DFT results

## monoclinic KLiH2Te2 (Pm), +1.6% uniaxial strain parallel to [001]
HSE06@PBE results
calculated minimum direct energy gap: 3.128 eV

## monoclinic InVN2Cl2 (Cm), biaxial ε∥ = -3%, (100) plane
HSE06 results
calculated minimum direct energy gap: 2.785 eV

## hexagonal ZnS (P6_3mc)
PBE+D3(BJ) results
calculated minimum direct energy gap: 2.291 eV
expt.: ZnS (zincblende, F-43m): band gap = 3.68 eV (300 K)

## cubic Ba2ZrTiO6 (Fm-3m), initialized in the R3m phase
HSE06 results
calculated minimum direct energy gap: 3.857 eV

## cubic BaZrO3 (Pm-3m), using the SrZrO3 cell parameters
WC results
calculated minimum direct energy gap: 3.348 eV
expt.: unstrained BaZrO3 (cubic perovskite, Pm-3m): smallest direct gap = 5.3 eV (Gamma-Gamma)

## CdCO3 (R-3c), on the lattice of ZnCO3
HSE06@PBE results
calculated minimum direct energy gap: 6.200 eV

## monoclinic MgZnGe2O6 (C2/c), using the MgZnSi2O6 cell parameters
PBEsol results
calculated minimum direct energy gap: 2.844 eV

## orthorhombic Si2CO6 (C222)
HSE06@PBE results
calculated minimum direct energy gap: 7.986 eV

## beta-quartz GeO2
HSE03 results
calculated minimum direct energy gap: 4.966 eV
expt.: GeO2 (rutile, P42/mnm): band gap = 4.68 eV

## cubic Si5Ge3 (P-43m), biaxial ε∥ = +1.2%, (111) plane
PBE0@PBE results
calculated minimum direct energy gap: 1.587 eV

## orthorhombic Zr3N2O3 (Cmc2_1)
HSE06@PBE results
calculated minimum direct energy gap: 4.345 eV

## ZrSSe, atomically thin sheet
HSE06@PBE results
calculated minimum direct energy gap: 1.591 eV